Calculated properties

| Formula | Symmetry | System | Theory | Remark | Result |
|---|---|---|---|---|---|
| anatase TiO₂(001) hydroxylated to 4.7 terminal OH groups/nm² | - | surface Ti atom (bonded to 6 O; 1.5 Å below the adsorbate-free surface's top heavy atom) beside intact adsorbed MoO2Cl2, coverage 0.78 per nm² | r2SCAN ΔSCF on r2SCAN+rVV10 geometries | its lab check passed, but had no case like this; the real surface's full reconstruction is left out; its calibration, in a metal, may not carry over; less sure for a transition metal in a compound | core-level Ti 2p3/2 binding energy (from the vacuum level of the adsorbate-free surface, calibrated to one measured line) 463.36 eV |
| gaseous AsCl2(OiPr)⁻ | - | doublet, anion of: dichloro(isopropoxy)arsine | ωB97X-D3(BJ) | - | zero-point energy 2.724 eV |
| fourth transition state in the aqueous cleavage of the Si-O bond of Si(OSiH3)F2-OSiH3 (a cluster model of SiO2) by acid hydrolysis with H3O⁺ | - | 1 further explicit water, etchant at 1 mol/L, associative path; at this point: Si-O breaks | ωB97M-V/SMD//B3LYP-D4 | - | Si-O Wiberg bond order (bond to the leaving group) 0.22; intrinsic atomic orbital charge on the central Si 2.03 e; intrinsic atomic orbital charge on the leaving O -0.84 e |
| amorphous In-Zn oxide (In:Zn = 1:5) | - | Zn atom (bonded to 3 O; to 4 O without the defect; 1.67 Å from the defect) at an O vacancy (charge 0; the missing O was bonded to 2 In and 2 Zn; nearest metals Zn at 1.7 Å, In at 1.9 Å, In at 2.3 Å, Zn at 2.3 Å and Zn at 2.9 Å) | r²SCAN | such values missed their lab check; a learned potential made the glass; it may ionize in a larger cell | quadrupole coupling C_Q of ⁶⁷Zn -15.6 MHz; field-gradient asymmetry η 0.34 |
| ordered Hf₀.₅Zr₀.₅O₂ | Pc, #7 | Ge on the Hf site (Ge(Hf)), net spin 1 μB at charge -1 and 0 μB at charge -2 | HSE06 + one-dimensional multiphonon theory | one charge is never the lowest (negative U); the host also self-traps holes; other routes probably dominate; such values missed their lab check badly, and real capture can be far faster | direct multiphonon capture cross-section at 300 K (hole capture at charge -2) 1e-24 cm²; direct multiphonon capture cross-section at 450 K (hole capture at charge -2) 2.2e-23 cm²; direct multiphonon capture coefficient at 300 K (hole capture at charge -2) 7.7e-18 cm³/s |
| CH₃CH₂O adsorbate on Ru(0001) predosed with 1.3 dmpd per square nanometre | - | 1.59 nm² cell, dmpd: 2,4-dimethylpentadienyl | RPBE//rev-vdW-DF2 | the same calculation in rev-vdW-DF2 missed its lab check on clean surfaces; the clean surface's cell may differ in width | change in adsorption energy from the clean surface (positive if weaker) 0.28 eV |
| R3m InGaZnO₄ with 11.1% of the Ga atoms replaced by Re (1.4×10²¹ cm⁻³) | - | crystal with Ga and Zn in separate layers, periodic array of neutral dopants, at the undoped r2SCAN lattice, site symmetry m, no spin-orbit coupling | HSE06 on r2SCAN geometries | not checked against measurements; another form is close in energy, and other methods may prefer it | dopant scattering potential for electrons (rms matrix element times cell volume, between states 0.73 Å⁻¹ apart and 1.51 eV from the band edge) 47 eV Å³ |
| bare Co(0001) surface | - | C atom (bonded to H and 2 C, and to Co of the surface; one of 2 alike) of intact adsorbed RuCp2, coverage 1.19 per nm² | RPBE ΔSCF on r2SCAN+rVV10 geometries | not checked against measurements; partly dissociated, with a bond stretched by over 18%; at best metastable, as a reacted form is lower | core-level C 1s binding-energy shift (relative to C bonded to H, 2 C and Ru in gaseous RuCp2, after adding the adsorbate-free surface's work function) -1.37 eV |
| a-InGaZnO₄ (cooling rate 270 K/ps) | - | O atom (bonded to 1 In and 2 Ga; 2.65 Å from the defect) at interstitial H (charge +1; as a hydroxyl; nearest metals Zn at 2.3 Å, Zn at 2.5 Å, Ga at 2.7 Å, Ga at 3.0 Å and In at 3.0 Å) | r²SCAN | not checked against measurements; a learned potential made the glass; without the cell's charged background, about 0.2 eV higher per unit of positive charge; with the core hole its sign may differ | initial-state O 1s binding-energy shift (relative to its element's mean in the defect-free film) -0.01 eV; initial-state O 1s binding-energy shift (relative to the same atom without the defect) 0.07 eV |
| a-SiO₂ terminated by OH at an areal density of 4.1 nm⁻² | - | gain peak (mostly the umbrella of CH3 bonded to Si) in the infrared difference spectrum (after less before, reacting groups only, field normal to the surface, 20 cm-1 line width) of the step O-H* + SiMe3(OMe) → O-SiMe2(OMe)* + CH4, 1.5 nm² cell | r2SCAN+rVV10 | not checked against measurements; one small patch, and a learned potential made the glass; the product may have lower forms | infrared intensity gained (per cell, as that of one line of the same height) 26 km/mol |
| amorphous indium-zinc oxide (2:1 In:Zn) | - | O atom (bonded to 1 In and 3 Zn; 2.62 Å from the defect) at an O vacancy with one H 3.8 Å away (charge -1; as H on metal; the missing O was bonded to 3 In and 1 Zn; the metals nearest to the vacant site are Zn at 1.8 Å, In at 1.8 Å, In at 2.2 Å, Zn at 2.9 Å and In at 3.2 Å) | r²SCAN | such values missed their lab check; a learned potential made the glass; it may ionize in a larger cell; metals trap two of the electrons, and in HSE06 such forms are almost never as stable as charge +1; the sign means little, as η is near 1 | quadrupole coupling C_Q of ¹⁷O 2.00 MHz; field-gradient asymmetry η 0.99 |
| Hf(HCl)Cp2(NH)Cl adsorbed on Hf/N-terminated HfN(100) | - | - | rev-vdW-DF2 | an adsorbate's ring lies on the surface, and has nearly left its metal | net Bader charge on the adsorbate -2.05 e; work function change on adsorption (one adsorbate per 1.54 nm²) 0.08 eV; highest harmonic wavenumber of the adsorbate 3412 cm-1 |
| fluorinated β-Ga2O3(010), with 11.6 F per nm² | - | ligand transfer F* + TiCl4 → Cl* + TiFCl3, which hands Cl to a top Ga atom (originally bonded to 3 F and 2 O; already with 2 Cl in place of as many F), 1.37 nm² cell | r2SCAN+rVV10 | the surface is metastable, as it has a lower form | zero-point correction to the adsorption energy before reaction 0.03 eV |
| gaseous MnCp(CO)2(NCMe) | - | name: (acetonitrile)dicarbonyl(cyclopentadienyl)manganese | ωB97X-D3(BJ) | - | largest C-Mn-N angle 94 degrees; Cp-Mn-N angle 122 degrees |
| Ga(OH)₂(H₂O)-NH₂ + H₂O₂ reaction in water (Ga–N bond oxidation, cluster model of GaN) | - | 3 further explicit waters, etchant at 1 mol/L, multistep oxidation | LC-ωPBE-D3(BJ)/SMD//B3LYP-D4 | this method missed its lab check; includes the metal's uptake of water; the metal may hold too few waters | Gibbs energy of the first transition state relative to the separated reactants (Ga-O forms and 2 H transfers, 25 °C) 56.4 kJ/mol |
| gas-phase dissociative electron attachment e⁻ + ScEt2(OH) → ScEt2 + OH⁻ | - | - | B2GP-PLYP-D3(BJ)//ωB97X-D3(BJ) | not checked against measurements | thermochemical threshold energy at 0 K 4.00 eV |